bare RuAl(110), surface Ru atom (bonded to 6 Al and 4 Ru, and to Cl of the adsorbate; 0.1 Å above the adsorbate-free surface's top heavy atom; one of 2 alike) beside reacted AlCl3 (split into AlCl2 (on Ru) and Cl (on Al and Ru)), coverage 1.00 per nm² | PBEsol ΔSCF on r2SCAN+rVV10 geometries (remark: its lab check passed, but had no case like this; other products may be lower) | Ru 3d5/2 binding energy shift relative to the substrate peak: -0.03 eV